Simulation summary

r2SCAN+rVV10 run on W2MoTe4Se2 (#156) finished: electron DOS mass m_de = 1.1 m0, effective density of states in the conduction band at room temperature = 3e+19 cm^-3, energy of the next conduction band above the lowest one = 0.70 eV, effective hole mass = 0.84 m0, hole density-of-states effective mass = 1.5 m0, effective density of states in the valence band at room temperature = 4.8e+19 cm^-3
r²SCAN run on Y9In3C2 (P-3m1) (remark: metallic, and in good metals electrons carry most of the heat) finished: bulk-to-shear modulus ratio = 1.28, v_l = 4.98 km/s, transverse sound velocity = 3.08 km/s, Debye-averaged speed of sound = 3.40 km/s, θ_D = 344 K, minimum lattice thermal conductivity = 0.72 W/m-K